Computed values

When zirconium tin oxide (ZrSn2O6) (P-31m) is calculated with r2SCAN, the root-mean-square displacement of Zr along one axis at 0 K is 0.032 Å, the root-mean-square displacement of Sn along one axis at 0 K is 0.030 Å and the root-mean-square displacement of O along one axis at 0 K is 0.053 Å. When CaCu5-type Cu5Y is calculated with r2SCAN, the root-mean-square displacement of Y along one axis at 0 K is 0.042 Å and the root-mean-square displacement of Cu along one axis at 0 K is 0.044 Å. When Sr3Ge2O7 (I4/mmm) is calculated with r2SCAN, the root-mean-square displacement of Sr along one axis at 0 K is 0.037 Å, the root-mean-square displacement of Ge along one axis at 0 K is 0.032 Å and the root-mean-square displacement of O along one axis at 0 K is 0.056 Å. We ran r2SCAN+U on magnesium manganese oxide (Mg8Mn3O11) (R-3m) and found that its root-mean-square displacement of Mg along one axis at 0 K is 0.048 Å, its root-mean-square displacement of Mn along one axis at 0 K is 0.042 Å and its root-mean-square displacement of O along one axis at 0 K is 0.052 Å. We ran r2SCAN+U on MgVF6 (P-1) and found that its root-mean-square displacement of Mg along one axis at 0 K is 0.052 Å, its root-mean-square displacement of V along one axis at 0 K is 0.039 Å and its root-mean-square displacement of F along one axis at 0 K is 0.065 Å. We ran r2SCAN on tantalum cobalt gallium antimonide (Ta2Co2GaSb) (I-42d) and found that its root-mean-square displacement of Ta along one axis at 0 K is 0.027 Å, its root-mean-square displacement of Co along one axis at 0 K is 0.035 Å, its root-mean-square displacement of Ga along one axis at 0 K is 0.037 Å and its root-mean-square displacement of Sb along one axis at 0 K is 0.030 Å. When neodymium magnesium ruthenium oxide (Nd2MgRuO6) (P2_1/c) is calculated with r2SCAN, the root-mean-square displacement of Nd along one axis at 0 K is 0.033 Å, the root-mean-square displacement of Mg along one axis at 0 K is 0.047 Å, the root-mean-square displacement of Ru along one axis at 0 K is 0.030 Å and the root-mean-square displacement of O along one axis at 0 K is 0.056 Å. When hafnium titanate (P2_12_12) is calculated with r2SCAN, the root-mean-square displacement of Hf along one axis at 0 K is 0.028 Å, the root-mean-square displacement of Ti along one axis at 0 K is 0.041 Å and the root-mean-square displacement of O along one axis at 0 K is 0.053 Å. We ran r2SCAN on terbium rhenium oxide (Tb3ReO7) (Amm2) and found that its root-mean-square displacement of Tb along one axis at 0 K is 0.031 Å, its root-mean-square displacement of Re along one axis at 0 K is 0.026 Å and its root-mean-square displacement of O along one axis at 0 K is 0.057 Å. We ran r2SCAN on gadolinium orthovanadate (I4_1/amd) and found that its root-mean-square displacement of Gd along one axis at 0 K is 0.031 Å, its root-mean-square displacement of V along one axis at 0 K is 0.037 Å and its root-mean-square displacement of O along one axis at 0 K is 0.061 Å. When calcium magnesium nitride (P-3m1) is calculated with r2SCAN, the root-mean-square displacement of Ca along one axis at 0 K is 0.048 Å, the root-mean-square displacement of Mg along one axis at 0 K is 0.049 Å and the root-mean-square displacement of N along one axis at 0 K is 0.056 Å. We ran r2SCAN on calcium lanthanum sulphide (I-42d) and found that its root-mean-square displacement of Ca along one axis at 0 K is 0.056 Å, its root-mean-square displacement of La along one axis at 0 K is 0.036 Å and its root-mean-square displacement of S along one axis at 0 K is 0.053 Å.